(110) TiTaNbIr surface (F4̄3m, #216), d_slab = 13.4 Å by DFT-PBEsol -> density of states within about 0.2 eV of the Fermi energy 0.904 states/eV per atom
Cd₄Zn₃SeTe₆ (R3m, #160), P_{Te} (site 3 of 6), 1 in every 18 substituted by DFT-r2SCAN -> substitution energy E_sub 1.37 eV
TaSnSSe₃ (Pm, #6) by PET-OMAD-S (machine-learned potential) (remark: doubtful: it includes the strain energy of another functional's geometry) -> ΔEf -0.60 eV per atom
Cs2Sr2AsBi (P4mm), Ge substituting for Bi, 1 in 4 by DFT-HSE06 -> total spin magnetic moment of the cell 1 μB, maximum local spin moment 0.432 μB
LiSr4Bi3O12 (Im-3m) by DFT-r2SCAN -> ΔEf -1.96 eV per atom
HgZnTe2 (Pmn21), (100) surface, 6.6 Å film by DFT-PBEsol -> surface energy per unit area 0.25 J/m2
Y₃PdAg₂ (P4/mmm, #123) by DFT-PBEsol -> bulk modulus B0 83 GPa
HfTeSe₄, Cl_{Se} (next to 2 Hf and 1 Te) in a sheet, 1 in every 24 substituted by DFT-PBEsol -> electron work function 4.49 eV
(001) Gd₂ZrO₅ surface (Cmcm, #63), d_slab = 16.3 Å by SevenNet-l3i5 (machine-learned potential) -> surface energy per unit area 1.07 J/m2
(001) KHgSe surface (C2/m, #12), d_slab = 7.2 Å by WC -> ionization potential (IP) 3.37 eV
CeSeCl (P4/nmm, #129) by DFT-PBEsol -> density of states within about 0.4 eV of the Fermi energy 2.445 states/eV per atom, spin polarization around the Fermi energy 87.11 %, maximum local spin moment 0.927 μB
(010) PdGa₃Sn surface (P2₁/m, #11), d_slab = 5.8 Å by r²SCAN+SOC -> electron work function 4.48 eV
tin ditelluride (P6₃mc, #186), S_{Te} (site 1 of 2), 1 in every 16 substituted by r²SCAN-L (remark: doubtful: it includes the strain energy of another functional's geometry) -> substitution energy E_sub -0.26 eV
Au₆Cu₅ (Immm, #71) by DFT-r2SCAN -> cell volume per atom 15.3 Å³ per atom
SrCa₃Se₄ (Imma, #74) by DFT-r2SCAN -> cell volume per atom 27.5 Å³ per atom
ScCoGe (P6̄2m, #189) by DFT-r2SCAN -> cell volume per atom 15.1 Å³ per atom
(101̄0) cesium magnesium triiodide surface (P6₃/mmc, #194), d_slab = 7.0 Å by DFT-HSE06 -> calculated lowest direct band-gap energy E_dir 4.554 eV; vs measured: bulk CsMgI3 (CsNiCl3 type, P63/mmc): band gap 4.8 eV (approximate value)
BaCu2Si (P63/mmc), (10-10) surface, 10.7 Å film by DFT-r2SCAN -> mean NN distance 2.550 Å, distance between the top and bottom atomic planes of the slab 9.745 Å, shortest nearest-neighbor distance 2.335 Å
(010) Ti₂VSi₂Ge surface (Cmmm, #65), d_slab = 8.6 Å by r²SCAN+rVV10 -> electron work function 3.89 eV
NaAgIn₂Te₄ (I4̄, #82), Na_{Ag}⁰, 32-atom supercell, elemental reference states by DFT-r2SCAN -> E_form -1.48 eV
magnesium aluminium oxide (Cmcm, #63), B_{Al}, 1 in every 12 substituted by DFT-HSE06 -> calculated largest energy gap near the Fermi level 6.610 eV, calculated E_LUMO − E_HOMO 6.610 eV
CuTeSeCl (P2₁/c, #14), 2D sheet, thickness of 2 layers by rVV10 -> EA 4.68 eV
(010) ScBi₃Se₆ surface (P2₁/m, #11), d_slab = 6.0 Å by DFT-HSE06 -> EA 4.10 eV
Hf2Ti2C3N (R-3m) by MACE-MPA-0 (machine-learned potential) -> elastic modulus C44 185.4 GPa, ν_VRH 0.218, vL (polycrystal) 7.439 km/s, transverse sound velocity vt of the polycrystalline aggregate 4.465 km/s, Debye temperature ΘD from the average sound velocity 654.9 K